interstitial-O-containing asymmetric Σ27 GB in bcc Mo, planes (1 -4 1)/(-11 -4 5), misorientation angle 35.4°, site at rank 2 of 87 in descending stability according to a machine-learned interatomic potential, solute atoms per area 0.79 nm⁻² | LAK + Landauer transport (remark: the same calculation in r2SCAN missed its lab check on pure metals' clean boundaries; the solute changed the boundary's structure) | specific resistance added to the clean boundary's: 0.050 fΩ m² | specific resistance: 1.05 fΩ m² | mean electron reflection probability (incident from the (1 -4 1) grain): 55.6 % | mean electron reflection probability (incident from the (-11 -4 5) grain): 54.8 % | Landauer conductance per area: 0.5270 ×10¹⁵ S/m²
interstitial O impurity at an asymmetric Σ27 grain boundary in fcc Cu, (1 -4 1)/(-11 -4 5), misorientation 35.4°, site at rank 3 of 91 in descending stability according to a machine-learned interatomic potential, solute atoms per area 1.23 nm⁻² | LAK + Landauer transport (remark: the same calculation in r2SCAN missed its lab check on pure metals' clean boundaries) | specific resistance added to the clean boundary's: 0.155 fΩ m² | specific resistance: 0.326 fΩ m² | mean electron reflection probability: 26.9 % | Landauer conductance per area: 0.8248 ×10¹⁵ S/m²